Simulation summary

crystal; space group; theory; O 2p orbital occupancy per atom; occupied O 2p band center relative to the valence band maximum [eV]
SnGaBiO₅; C2/c; r2SCAN meta-GGA; 5.0; -2.44